Simulation summary

Calculations on a freestanding Hf₀.₅Zr₀.₅O₂ membrane with (100) faces and 4 cation layers, derived from the polar oIII polymorph (Pca2_1) ([001] polar axis, Hf and Zr on alternating atomic planes, H₂O adsorbed on both surfaces at 2 per 26 Å² each) with r2SCAN+rVV10 (remark: not checked against measurements) yield a surface stress fxx (x along the 5.04 Å cell edge, tensile > 0) of 0.52 N/m, a transverse surface stress (90° to the 5.04 Å cell axis, tensile > 0) of -1.18 N/m and an absolute value of the shear surface stress τxy with x parallel to the 5.04 Å lattice vector of 1.29 N/m.